Simulation summary

| Crystal | Space group | Case | Theory | Remark | Result | lab value |
|---|---|---|---|---|---|---|
| Ni₂CuGa | I4̄m2 | - | PET-OMat-S (machine-learned potential) | - | lowest zone-center optical phonon frequency (negative if imaginary) 169.4 1/cm | - |
| RbAlSi | P6̄m2 | - | LDA | - | theoretical lowest direct band-gap energy E_dir 0.435 eV | - |
| ZnSc₂O₄ | Fd3̄m | - | GGA-PBEsol | - | mean atomic volume 11.7 Å3/atom | - |
| HfTiSe4 | P2/m | -1% biaxial strain in the (100) plane | TM | - | density of states N(E) averaged over approximately EF ± 0.2 eV 0.160 states/eV per atom | - |
| Cu₂ZnCdV₂O₈ | C2/m | - | HSE | - | theoretical electronic band gap 2.34 eV | - |
| NaLiTiF₆ | P312 | - | GGA-PBEsol | - | mean atomic volume 11.6 Å3/atom | - |
| Ga2BP3 | P3m1 | +1.2% uniaxial strain along [0001] | r²SCAN | - | lattice parameter along the a axis 3.639 Å; length of lattice vector c 9.139 Å; mass density 3.852 g/cm3; average nearest-neighbor distance 2.168 Å; min. P–1NN distance 1.972 Å; longest P–neighbour distance in the first coordination sphere 2.370 Å | - |
| AuCu₂In | P4/mmm | - | PET-OMAD-S (machine-learned potential) | - | mean atomic volume 15.0 Å3/atom | - |
| Ba₂TiPtO₆ | Fm3̄m | - | GGA-PBEsol | doubtful | average electronic part of the relative permittivity 7.672; average κL at 300 K 6.944 W m⁻¹ K⁻¹; orientation-averaged phonon thermal conductivity at 300 K for isotopically pure material 6.974 W m⁻¹ K⁻¹; direction-averaged n(0) 2.770 | - |
| Ca₂Cu₄SeS₃ | Cm | - | HSE | - | mean atomic volume 18.1 Å3/atom | - |
| CsSbTeO₆ | P312 | - | r²SCAN | without LO-TO splitting | highest phonon wavenumber at q = 0 (without LO–TO splitting) 680 1/cm | - |
| zinc-blende AlP | F-43m | - | GGA-PBEsol | - | mean atomic volume 20.5 Å3/atom | - |
| FeIr₂Al₃ | P4/mmm | - | r²SCAN | - | density of states N(E) averaged over approximately EF ± 0.2 eV 0.323 states/eV per atom; max. atomic spin moment ms 0.119 μ_B | - |
| Ga2Te2BrI | Cm | on the lattice of Al2Te2BrI | DD-r²SCANH | - | theoretical lowest direct band-gap energy E_dir 2.430 eV | - |
| SrCaTe₂ | R3̄m | - | GGA-PBEsol | without LO-TO splitting | highest phonon wavenumber at q = 0 (without LO–TO splitting) 195 1/cm | - |
| BeHg₃Te₄ | P3m1 | - | MGGAC | - | electron band mass 0.10 m₀ | - |
| CoNiCu₁₀ | C2/m | - | HSE | - | formation energy 0.02 eV/atom | - |
| FrAgCu₂Se₂ | C2/m | +2% equibiaxial strain in (010), other strain components zero | HSE | - | theoretical lowest direct band-gap energy E_dir 2.744 eV | - |
| Ti₂NiAg | P4mm | - | SCAN | doubtful: it includes the strain energy of another functional's geometry | formation energy -0.19 eV/atom | - |
| Zr₂TaNbGe₂ | P4̄m2 | - | GGA-PBEsol | - | theoretical electronic band gap 0.00 eV | - |
| Zn₄Ag₄Ge | I4/mmm | - | optB88-vdW | doubtful: it includes the strain energy of another functional's geometry | formation energy 0.04 eV/atom | - |
| BaAuPb₃ | I4mm | with the lattice vectors of BaAuIn₃ | GGA-PBEsol | - | density of states N(E) averaged over approximately EF ± 0.2 eV 0.450 states/eV per atom | - |
| SrCaSi₄ | I4̄m2 | - | r²SCAN | - | lattice parameter along the a axis 4.357 Å; length of lattice vector c 13.65 Å; mass density 3.076 g/cm3; average nearest-neighbor distance 2.585 Å | SrCaSi4 (P-3m1): density 2.93 g/cm³ (directly measured density) |
| Cs2PdH6 | Fm-3m | at 3 GPa | PBEsol+D3(BJ) | - | mean atomic volume 15.8 Å3/atom | - |
| MgZn₄S₅ | I4̄m2 | - | LDA | - | theoretical electronic band gap 2.29 eV | - |
| Ti2WRh3 | P4/mmm | - | HSE | - | theoretical electronic band gap 0.00 eV | - |
| Hf₂Nb₂C₃N | Pmmm | - | LDA | - | formation energy -1.09 eV/atom | - |
| Sr₃AlO₄F | I4/mcm | - | r²SCAN | without LO-TO splitting | highest phonon wavenumber at q = 0 (without LO–TO splitting) 747 1/cm | - |
| Rb₂InAsI₆ | R3 | 1 GPa | r²SCAN | - | lattice parameter along the a axis 8.425 Å; length of lattice vector c 20.02 Å; mass density 4.544 g/cm3; average nearest-neighbor distance 3.067 Å; As-site bond length averaged over the 6 nearest neighbours 2.871 Å | - |
| PbZnTe2 | Cm | - | rVV10 | - | theoretical electronic band gap 0.36 eV | - |
| ZrCdZn₂ | F4̄3m | - | GGA-PBEsol | - | density of states N(E) averaged over approximately EF ± 0.2 eV 0.375 states/eV per atom; mean magnitude of the group velocity on the Fermi surface 4.805 10⁵ m/s; modulus of rigidity (Hill average) 19.53 GPa; VRH-averaged elastic modulus E 55.04 GPa; C11 117.0 GPa; C12 92.64 GPa | - |
| SrAg₂Te₂ | P3̄m1 | - | GGA-PBEsol | doubtful | static dielectric constant ε0 14.7 | - |